DFT results

With PBE+D3(BJ), we obtain for PtS2Se2Sn in C2/m (remark: doubtful: the gap is so narrow that the bands may be inverted) a me* of 0.43 m₀.
With LAK, we obtain for TaPO5 in P4/nmm a me* of 2.51 m₀.
With rSCAN, we obtain for CdIn2S2Se2 in C2 a me* of 0.18 m₀.
Calculations on ordered In0.5Ga0.5Se in P-3m1 with LDA (remark: doubtful: the gap is so narrow that the bands may be inverted) yield a me* of 0.05 m₀.
Calculations on a two-dimensional crystal of ordered As2Se1.5S1.5 with GGA-PBEsol yield a me* of 0.89 m₀.
With SCAN, we obtain for a two-dimensional crystal of ordered GaTe0.5S0.5 in R3m (1L) a me* of 0.21 m₀.
Calculations on a two-dimensional crystal of ordered AlSe0.5S0.5 with LDA (remark: doubtful) yield a me* of 0.51 m₀.
With PBE+rVV10L, we obtain for Al3GaIn4S4Se4 in Pm a me* of 0.17 m₀.
Calculations on ordered W0.5Mo0.5O3 in Pm with GGA-PBE (remark: doubtful) yield a me* of 0.84 m₀.
With r2SCAN+D3(BJ), we obtain for perovskite F3KMg a me* of 0.52 m₀.
Calculations on a two-dimensional crystal of ordered Hf0.5Ti0.5S2 in P2/m (2-layer) with GGA-PBEsol (remark: doubtful) yield a me* of 0.50 m₀.
With GGA-PBE, we obtain for As4CdLi4Zn3 in P-43m a me* of 0.03 m₀.